C14H13N3 (P-1) by r2SCAN+rVV10 => formation energy -0.01 eV per atom
monoclinic Rb3NpF6 (P21/c) by DFT-r2SCAN => formation energy -3.38 eV per atom
NaMnO4 (P21/c) by DFT-r2SCAN => formation energy -1.48 eV per atom
trigonal Y2HfAs3 (P-3m1) by DFT-r2SCAN => formation energy -1.58 eV per atom
monoclinic CaY2Ni4Al2 (C2/m) by DFT-r2SCAN => formation energy -0.47 eV per atom
triclinic C21H23NO5S (P1) by r2SCAN+rVV10 => formation energy -0.19 eV per atom
monoclinic Rb2Cu(CO3)2 (C2/m) by DFT-r2SCAN => formation energy -1.59 eV per atom
orthorhombic Ta2Nb5Fe (Pbam) by DFT-r2SCAN => formation energy 0.03 eV per atom